At the PBEsol level, a neutral missing N atom in AsGaInN (R3m, no. 160) (biaxially strained by -1% in the (0001) plane (ordered-cell indices), supercell of 28 atoms, chemical potentials of the pure elements) (remark: doubtful: it includes the strain energy of another functional's geometry) shows a ΔEf of 1.23 eV. According to HSE06@PBE, β-Ge3N4 has a calculated VBM–CBM gap of 3.28 eV. According to PBEsol, Al3N8V3 (R3, no. 146) has a cell length a of 9.699 Å and a unit-cell edge length c of 5.855 Å. According to revPBE, Al2CuIr (P6_3mc, no. 186) has a calculated VBM–CBM gap of 0.00 eV.